| formula | space group | case | experimental value | functional | remark | result |
|---|---|---|---|---|---|---|
| zincite (zinc(II) oxide) | - | O vacancy defect, overall spin moment 0 μB when the defect charge is +2, 1 μB when it is +1 | - | HISS | one charge is never the lowest (negative U); this method missed its lab check | (+2/+1) charge transition level above the VBM 2.55 eV; (+2/+1) charge transition level below the CBM 0.91 eV |
| α-aluminium oxide | R3̄c | H in an interstitial position, overall spin moment 1 μB when the defect charge is 0, 0 μB when it is -1 | - | DFT-r2SCAN | one charge is never the lowest (negative U); this method missed its lab check | (0/−1) charge transition level above the VBM 4.17 eV; (0/−1) charge transition level below the CBM 2.98 eV |
| c-silicon | - | W in an interstitial position | Si (Fd-3m): defect level above the valence band = 0.4 eV (for W, donor, interstitial W, DLTS) | DD-RSH-CAM | a lower state may be missing; spin-orbit coupling matters here, and is left out; less sure for a partly filled d or f shell; this method missed its lab check | (+1/0) charge transition level above the VBM 0.35 eV; (+1/0) charge transition level below the CBM 0.74 eV |
| diamond-cubic germanium | Fd3̄m | substitutional P | Ge (Fd-3m): defect level below the conduction band = 12.76 meV (for P, donor, ground state), defect level below the conduction band = 0.012 eV (for P, shallow donor) | HSE06 + a hydrogenic model with r2SCAN's band mass | an unsure finite-size correction; spin-orbit coupling matters here, and is left out; too shallow, from the light mass at Γ; not converged with the cell's size; this method missed its lab check | (+1/0) charge transition level above the VBM 0.76 eV; (+1/0) charge transition level below the CBM 0.00 eV |
| excess In atom dissolved in fluorosilicate glass (SiOF) at 7% F | - | cell average, taking the minimum-energy configuration from each cell | - | r2SCAN+rVV10 on r2SCAN geometries | not checked against measurements; the glass is a bond-switching model; inside a band | (+3/+2) charge transition level above the VBM -0.25 eV; (+2/+1) charge transition level above the VBM -0.14 eV |
| hexagonal lanthanum(III) oxide | - | F dopant on an O site, Wyckoff 1a site, coordinated by 6 La and 6 O, mean neighbour distance 2.94 Å | - | DFT-HSE06 | r2SCAN misplaces the host's 4f levels; a less sure level; may be too shallow; the host's gap may be too narrow; this method missed its lab check | (+1/0) charge transition level above the VBM 4.89 eV; (+1/0) charge transition level below the CBM 0.39 eV |
| zinc-blende SiGe | F-43m | interstitial B, an ordered alloy, net spin 1 μB at charge 0 and 0 μB at charge -1, in a metastable form at charge -1 | - | DD-r2SCAN | one charge is never the lowest (negative U) | (0/−1) charge transition level above the VBM 0.94 eV; (0/−1) charge transition level below the CBM 0.16 eV |
| substrate-free 1L 2H-MoSe₂ with one Li adatom | - | - | - | r2SCAN+rVV10 | such values missed their lab check | (+1/0) charge transition level above the VBM 1.19 eV; (+1/0) charge transition level below the CBM 0.38 eV; ε(+1/0) vs. vacuum -4.39 eV |
| N on S's site beside N on S's site across the layer in free-standing monolayer 2H-WS2 | - | - | - | rev-vdW-DF2 | such values missed their lab check | (0/−1) charge transition level above the VBM 1.06 eV; (0/−1) charge transition level below the CBM 0.80 eV; ε(0/-1) vs. vacuum -4.87 eV; (−1/−2) charge transition level above the VBM 1.77 eV; (−1/−2) charge transition level below the CBM 0.10 eV; ε(-1/-2) vs. vacuum -4.16 eV |
| 4H-silicon carbide | - | Pt in an interstitial position, overall spin moment 0 μB when the defect charge is 0, 1 μB when it is -1 | - | DFT-HSE06 | - | (0/−1) charge transition level above the VBM 2.83 eV; (0/−1) charge transition level below the CBM 0.31 eV |
| ferroelectric lithium tantalate | - | Ti dopant on a Ta site | - | DD-RSH-CAM | less sure for a partly filled d or f shell; this method missed its lab check | (+3/+2) charge transition level above the VBM 2.07 eV; (+3/+2) charge transition level below the CBM 4.55 eV; (−1/−2) charge transition level above the VBM 5.17 eV; (−1/−2) charge transition level below the CBM 1.45 eV |
| HfO2 | Pca21 | F on O's site next to interstitial H, in its lowest form at each charge | - | DFT-r2SCAN | the pair may not be bound; not checked against measurements | (+2/0) charge transition level above the VBM 2.99 eV; ∂(ε(+2/0) − E_VBM)/∂P 0 meV/GPa; d[EC − ε(+2/0)]/dP 11 meV/GPa |
| Re_Ti defect in a free-standing TiS₃ monolayer | - | - | - | r2SCAN+rVV10 | a shallow level, mostly set by the cell's size; depends on the cell's size; such values missed their lab check | (+1/0) charge transition level above the VBM 0.28 eV; (+1/0) charge transition level below the CBM 0.24 eV; ε(+1/0) vs. vacuum -5.31 eV |
| HfZrO4 | Cmmm | interstitial W | - | G₀W₀@r2SCAN + r2SCAN relaxation energies | a lower state may be missing; spin-orbit coupling matters here, and is left out; less sure for a partly filled d or f shell; the carriers may be the host's own; a charge may not be stable; the host's gap may be too narrow; not converged with the cell's size; not checked against measurements | (−2/−4) charge transition level above the VBM 5.15 eV |
| monoclinic arsenic(III) telluride | - | W dopant on an As site, 4i Wyckoff site, 6 Te neighbours, mean distance 2.87 Å | - | r2SCAN+rVV10 with HSE06 band edges | spin-orbit coupling matters here, and is left out; less sure for a partly filled d or f shell; a charge may not be stable; this method missed its lab check | (+3/+2) charge transition level above the VBM 0.17 eV; (+3/+2) charge transition level below the CBM 0.59 eV; (+2/+1) charge transition level above the VBM 0.18 eV; (+2/+1) charge transition level below the CBM 0.58 eV |
| wurtzite AlN | P63mc | C on N's site next to a vacancy of Al, in its lowest form at each charge | - | DFT-HSE06 | the pair may not be bound; its two charges lie on unlike sites or axes; not checked against measurements | (−2/−3) charge transition level above the VBM 3.18 eV; ∂(ε(-2/-3) − E_VBM)/∂P 21 meV/GPa; d[EC − ε(-2/-3)]/dP 23 meV/GPa |
| beta-silicon nitride | - | H in an interstitial position, net spin moment: 0 μB for charge +1, 1 μB for charge 0, metastable defect configuration for charge 0 | - | DD-r2SCAN | one charge is never the lowest (negative U) | (+1/0) charge transition level above the VBM 5.85 eV; (+1/0) charge transition level below the CBM 1.10 eV |
| rutile GeO2 | P42/mnm | interstitial W | - | DFT-HSE06 | a lower state may be missing; the guest may have taken a host atom's site; spin-orbit coupling matters here, and is left out; less sure for a partly filled d or f shell; an unsure finite-size correction; the host's gap may be too narrow; this method missed its lab check | (+6/+5) charge transition level above the VBM 1.26 eV; (+6/+5) charge transition level below the CBM 2.55 eV |
| B1 magnesia | - | Ag in an interstitial position | - | G₀W₀@r2SCAN + r2SCAN relaxation energies | a lower state may be missing; less sure for a partly filled d or f shell; the host's gap may be too narrow; not converged with the cell's size; not checked against measurements | (+1/0) charge transition level above the VBM 6.55 eV; (0/−1) charge transition level above the VBM 7.30 eV |
| ferroelectric orthorhombic zirconium oxide | - | Pt in an interstitial position | - | r2SCAN with HSE06 band edges | a lower state may be missing; the guest may have taken a host atom's site; spin-orbit coupling matters here, and is left out; less sure for a partly filled d or f shell; the carriers may be the host's own; a charge may not be stable; the host's gap may be too narrow | (−2/−4) charge transition level above the VBM 5.11 eV; (−2/−4) charge transition level below the CBM 0.39 eV |
| interstitial O in amorphous In-Zn-O with an In/Zn atomic ratio of 2/1 | - | at a site where it rests at charge 0 as a peroxide ion, with O bonded to Zn at 1.96 Å, In at 2.20 Å, In at 2.56 Å, and O bonded to Zn at 2.03 Å, In at 2.23 Å | - | DFT-HSE06 | a learned potential made the glass; not checked against measurements, and a related check on crystals missed; one site in one model | (0/−2) charge transition level above the VBM 1.41 eV |
| La dissolved interstitially in a-Si:H with 10% H | - | cell average, taking the minimum-energy configuration from each cell | - | r2SCAN+rVV10 on r2SCAN geometries | not checked against measurements; a learned potential made the glass | (+3/+1) charge transition level above the VBM 0.07 eV |
| Bi adatom on a freestanding GaSe monolayer | - | - | - | r2SCAN+rVV10 | such values missed their lab check | (0/−1) charge transition level above the VBM 2.84 eV; (0/−1) charge transition level below the CBM -0.25 eV; ε(0/-1) vs. vacuum -3.24 eV |
| substrate-free 1L 2H-WSe₂ with one Hf adatom | - | - | - | dielectric-dependent range-separated hybrid r2SCAN | such values missed their lab check | (+2/+1) charge transition level above the VBM -0.17 eV; (+2/+1) charge transition level below the CBM 2.75 eV; ε(+2/+1) vs. vacuum -5.94 eV |